reaction CH3NC(CH3)NC* + O* → CH2NC(CH3)NC* + OH* on the Ni(111) surface
functional: harmonic transition-state theory on optB88-vdW//rev-vdW-DF2
remark: the same calculation in rev-vdW-DF2 missed its lab check on barriers
log10(k_f/s⁻¹) at 200 °C, per site at unit coverages: 0.4
log10(k_f/s⁻¹) at 300 °C, per site at unit coverages: 2.4
log10(k_f/s⁻¹) at 400 °C, per site at unit coverages: 3.9
common logarithm of the rate constant of the back reaction in s⁻¹ per site, at 300 °C and unit coverages: 5.0

wurtzite-structure AlN, (0001) film, +1% epitaxial strain
functional: r²SCAN+rVV10
ECN(Al): 4.0
average length of bonds to Al: 1.899 Å
ECN(N): 4.0
average length of bonds to N: 1.899 Å

an adlayer of CH2CHCHCH2 on Ir(111), 1.03 nm² cell
functional: rev-vdW-DF2
surface work function at 3.9 adsorbates/nm²: 4.37 eV
Δq_Bader per adsorbate (mean, negative for electron gain) at 3.9 nm⁻²: -0.35 e

silicon (100) surface in the 2×1 reconstruction with one hydrogen atom at each end of every dimer, etch step (*Si)2(*SiH)Si(NH2) + H2O(g) → (*Si)2Si(NH2)(OH) + *SiH2 (H2O breaking the Si-Si dimer bond), simulation cell of 1.18 nm²
functional: r²SCAN+rVV10
remark: not checked against measurements
energy of adsorption before reaction (negative = favourable): -0.36 eV
reaction energy from separated reactants to product: -1.04 eV

reaction Al(C2H5)(EtCp)* → Al(EtCp)* + C2H5* on Al-terminated RuAl(100)
functional: harmonic transition-state theory on optB88-vdW//rev-vdW-DF2
remark: the same calculation in rev-vdW-DF2 missed its lab check on barriers
log10(k_1/s⁻¹), forward step, T = 200 °C: 7.4
log10(k_1/s⁻¹), forward step, T = 300 °C: 8.6
log10(k_1/s⁻¹), forward step, T = 400 °C: 9.5
common logarithm of the rate constant of the back reaction in s⁻¹ per site, at 300 °C and unit coverages: 10.8

RhCl2 on Al/Rh-terminated RhAl(110)
functional: rev-vdW-DF2
smallest bond length between Rh of the adsorbate and Al of the surface: 2.36 Å
shortest Rh-Rh bond length at the adsorbate/surface interface: 2.81 Å
smallest bond length between Cl of the adsorbate and Rh of the surface: 2.48 Å
maximum Rh-Cl bond length within the adsorbate: 2.33 Å

rutile TiO2 with 4 Ti replaced by Ga and 4 by Ta in a supercell of 8 formula units, most stable configuration found, fully relaxed, P-421m symmetry, ideal rutile axes, a ≤ b
functional: PBEsol
remark: not checked against measurements
a-axis lattice constant: 4.640 Å
cell length b: 4.640 Å
lattice constant c: 3.032 Å
V/f.u.: 32.63 Å^3

a free-standing (100) film of 6 cation layers cut from polar orthorhombic (Pca21) Hf0.5Zr0.5O2, polar axis c, Hf and Zr in alternate planes, at +3% biaxial strain, bare
functional: r²SCAN+rVV10
remark: this method missed its lab check; it may have no barrier to the lower form; only metastable
Δd_1,2/d_bulk (cation layers counted from the positive-polarization face): -4.4 %
Δd_2,3/d_bulk (cation layers counted from the positive-polarization face): 0.8 %
Δd_3,4/d_bulk (cation layers counted from the positive-polarization face): 0.5 %
Δd_4,5/d_bulk (cation layers counted from the positive-polarization face): 0.2 %
Δd_5,6/d_bulk (cation layers counted from the positive-polarization face): 5.9 %

Cl substituting for Al at the coincidence interface of Al-terminated θ-CuAl2(001) with TiN(001), solute coverage 1 atom per 0.72 nm², 1:4 coincidence cell, 0° rotation, TiN strained 0.3% and 0.3%
functional: r2SCAN
remark: not checked against measurements; an idealized interface, with no sites tried inside the TiN; the solute relaxes over 1 Å off that site
energy of the solute at its most stable segregation site minus that on a substitutional site in bulk CuAl2: -0.73 eV

BN (space group F-43m), vacancy of B, in its lowest form at each charge
functional: HSE06
remark: not checked against measurements
ΔE_form at ε_vol = -1.5% (hydrostatic), q = -2, E_F at VBM: 93 meV
ΔE_form at ε_vol = +1.5% (hydrostatic), q = -2, E_F at VBM: -104 meV
formation energy relative to the unstrained crystal at -2% biaxial strain in the (001) plane, most stable orientation, defect charge -2, Fermi energy at the valence band edge: -107 meV
formation energy relative to the unstrained crystal at +2% biaxial strain in the (001) plane, most stable orientation, defect charge -2, Fermi energy at the valence band edge: -639 meV
strain-induced shift in formation energy for the lowest-energy defect orientation, uniaxial stress along [110], -1% strain, q = -2, E_F = E_VBM: -102 meV
strain-induced shift in formation energy for the lowest-energy defect orientation, uniaxial stress along [110], +1% strain, q = -2, E_F = E_VBM: -182 meV

adsorbate-free In2O3(111) in the bixbyite structure, surface O atom (bonded to H and 3 In; 0.1 Å above the adsorbate-free surface's top heavy atom) beside reacted acetylacetone (enol) (split into C5H7O2 (on In) and H (on O)), coverage 0.56 × 10¹⁴ cm⁻²
functional: r²SCAN on r²SCAN+rVV10 geometries
remark: other products may be lower
O Bader charge (ground state): -1.31 e
Bader charge on core-ionised O, counting the hole's positive charge: -0.84 e

amorphous SiOCN with 11 at.% H (Si40O40N18C10H14 model), one NH3 molecule, at one cell's bottleneck, in a ring of 8 Si, 1 C, 2 N and 5 O atoms, centred 2.03 Å from the nearest atom of the undisturbed glass, closest contact H to H 2.07 Å, at the transition state
functional: r²SCAN+rVV10
remark: the glass is a bond-switching model
net Bader charge on the molecule: 0.01 e
greatest distance between bonded atoms of the molecule: 1.018 Å
Δr_max of the host atoms: 0.19 Å
glass strain energy: 0.11 eV

cuprite (cuprous oxide), Zn substituting for Cu, lowest-energy configuration for each charge state
functional: DD-r²SCAN
remark: not checked against measurements
trace of the relaxation volume tensor for q = -1, E_F at the VBM: 2.6 Å^3
defect relaxation volume in charge state -1 at E_F = E_CBM: -0.7 Å^3
biaxial strain coefficient of the defect formation energy ((001) plane, tensile positive), lowest value over all orientations, charge state -1, Fermi energy at the valence-band edge: -32 meV/%
max. slope of formation energy vs. (001) biaxial tensile strain across orientational variants of the defect, q = -1, E_F = VBM: 8 meV/%
lowest slope of formation energy vs. tensile strain among defect orientations, uniaxial stress along [110], charge -1, Fermi level at the valence band maximum: -22 meV/%
upper limit over orientations of the formation energy vs. tensile strain slope, uniaxial stress along [110], charge -1, Fermi energy at the valence band edge: 4 meV/%

alpha-cristobalite SiO2 (101) surface carrying 4.9 × 10¹⁴ single silanols/cm², band of the umbrella of CH3 bonded to Si (2 modes per cell) at the reacting site after the step O-H* + SiMe3Cl → O-SiMe2Cl* + CH4, in-plane cell area of 1.6 nm²
functional: rev-vdW-DF2
remark: such values missed their lab check in r2SCAN+rVV10; the product may have lower forms
intensity-weighted harmonic frequency ΣI_iω_i/ΣI_i: 1251 cm⁻¹

amorphous InGaZnO4 cooled from the melt at 270 K/ps, Zn atom (bonded to 4 O at 1.91 to 2.06 Å), no defects, quench #8
functional: r2SCAN
remark: such values missed their lab check; a learned potential made the glass
nuclear quadrupole coupling constant C_Q of ⁶⁷Zn: -22.9 MHz
asymmetry η_Q of the quadrupole coupling tensor: 0.86

dissociation of adsorbed CH2C(O)CHC(O)O into adsorbed CH2C(O)CHCO and O on Cu(111)
functional: RPBE//rev-vdW-DF2
reaction barrier measured from the adsorbed reactant: 0.91 eV